| formula | method | nearest-neighbour C_ads–Co_surf distance [Å] | nearest-neighbour C_ads–Al_surf distance [Å] | d_max(C-H) within the adsorbate [Å] |
|---|---|---|---|---|
| CH3 on the mixed aluminum/cobalt-terminated CoAl (110) surface | rev-vdW-DF2 | 2.16 | 2.19 | 1.12 |